According to DFT-r2SCAN, Ti6IrSn [Amm2] has a states at the Fermi level of 0.84 per eV per atom.
According to DFT-r2SCAN, Ti2Ta2C3 [C2/m] has a states at the Fermi level of 0.29 per eV per atom.
According to DFT-r2SCAN, ScTaCoRu [F-43m] has a states at the Fermi level of 0.33 per eV per atom.
At the DFT-r2SCAN level, Au3InSn [Pmmn] shows a states at the Fermi level of 0.37 per eV per atom.
According to DFT-r2SCAN, TaNb2W [F-43m] has a states at the Fermi level of 1.03 per eV per atom.
At the r2SCAN+rVV10 level, La4GeTeS2 [P2/m] shows a states at the Fermi level of 0.39 per eV per atom.
According to DFT-r2SCAN, Hf4VZn3 [P4/mmm] has a states at the Fermi level of 0.30 per eV per atom.
At the DFT-r2SCAN level, Sc4RhIr2Ga [R-3m] shows a states at the Fermi level of 0.37 per eV per atom.